Calculated properties

At the r2SCAN on HSE06 geometries level, a B–O defect pair (B_Al–O_N) in aluminum nitride (AlN) (charge 0, spin 1/2, about Cs symmetry, nucleus: Al with 4 N at 1.87 to 1.92 Å, 3.09 Å from the atom with the most spin, mean of 2 alike) (remark: the isotropic part lacks core polarization) shows a ²⁷Al isotropic hyperfine coupling constant of 16.3 MHz and a ²⁷Al dipolar hyperfine coupling b (A_∥ = a_iso + 2b) of 1.22 MHz.